Computed values

r²SCAN+rVV10 predicts that O3 Sn1 Ti1 (P6322) has a net magnetic moment μ of 0.00 μB per atom.
r²SCAN+rVV10 gives Sc2 Se2 Te1 (R-3m) a net magnetic moment μ of 0.00 μB per atom.
r²SCAN gives C2 Hf3 Sb1 Sn1 (R3m) a net magnetic moment μ of 0.00 μB per atom.
HSE06+D3 gives As2 Bi1 Br4 Mg2 Sb1 (R3m) a net magnetic moment μ of 0.00 μB per atom.
HSE06 predicts that europium(II) metaborate (EuB2O4) (Pccn) (remark: the magnetic order is undecided) has a net magnetic moment μ of 1.00 μB per atom.
r²SCAN predicts that Co16 P1 Si15 (R3) has a net magnetic moment μ of 0.00 μB per atom.
r²SCAN+U predicts that NiSnO3 (R-3) has a net magnetic moment μ of 0.00 μB per atom.
r²SCAN gives SrLa6Al2ThN6 (Amm2) a net magnetic moment μ of 0.00 μB per atom.
r²SCAN+rVV10 predicts that F8 Ga2 In1 Rb1 (Pmmn) has a net magnetic moment μ of 0.00 μB per atom.
r²SCAN predicts that CaCu2Sn (Fm-3m) has a net magnetic moment μ of 0.00 μB per atom.
r²SCAN gives Ag7 Nb8 O24 (R3) (remark: the magnetic order is undecided) a net magnetic moment μ of 0.02 μB per atom.
r²SCAN predicts that ordered CoGa0.25Al0.75 (Im-3m) has a net magnetic moment μ of 0.00 μB per atom.
r²SCAN predicts that Ag3 Hg1 Pd4 (Cmcm) has a net magnetic moment μ of 0.00 μB per atom.
r²SCAN gives O8 Ta2 Zn3 (C2/c) a net magnetic moment μ of 0.00 μB per atom.
GGA-PBEsol gives SrCa3 (Pm-3m) a net magnetic moment μ of 0.00 μB per atom.
HSEsol predicts that Cd8 Mg27 Si1 Te36 (P-4m2) has a net magnetic moment μ of 0.00 μB per atom.
r²SCAN predicts that Ir1 O3 Sr1 (Cmmm) has a net magnetic moment μ of 0.01 μB per atom.
r²SCAN predicts that Hf4O5 (I4/m) has a net magnetic moment μ of 0.00 μB per atom.
r²SCAN predicts that ZnS (P6422) has a net magnetic moment μ of 0.00 μB per atom.
r²SCAN predicts that N4 Ti1 Zr2 (Fd-3m) has a net magnetic moment μ of 0.00 μB per atom.
r²SCAN predicts that KLa3B24 (Im-3m) has a net magnetic moment μ of 0.00 μB per atom.
r²SCAN gives B1 Fe3 Zn3 (Pm) a net magnetic moment μ of 1.01 μB per atom.
HSE06 gives barium aluminum tantalate (Ba2AlTaO6) (Fm-3m) a net magnetic moment μ of 0.00 μB per atom.
HSE06 gives In15SbO24 (R3) a net magnetic moment μ of 0.00 μB per atom.
r²SCAN+rVV10 predicts that I1 Pd4 Sb1 Te6 (P3m1) has a net magnetic moment μ of 0.00 μB per atom.
r²SCAN+rVV10 gives As4 Ge1 Hg2 Si1 (I-4) a net magnetic moment μ of 0.00 μB per atom.
r²SCAN predicts that Be16 Cu4 Ge1 Pt3 (R3m) has a net magnetic moment μ of 0.00 μB per atom.
r²SCAN+rVV10 gives Ca3 Mg3 O12 Te2 (P1) a net magnetic moment μ of 0.00 μB per atom.
r²SCAN gives In2 N3 Ti4 (P-3m1) a net magnetic moment μ of 0.00 μB per atom.
r²SCAN predicts that N1 Ta3 Zr3 (Fd-3m) has a net magnetic moment μ of 0.00 μB per atom.
r²SCAN+U+rVV10 gives nickel chromate (NiCrO4) (Cmcm) a net magnetic moment μ of 0.00 μB per atom.
r²SCAN gives Co3 Fe1 Ge4 (R3) a net magnetic moment μ of 0.38 μB per atom.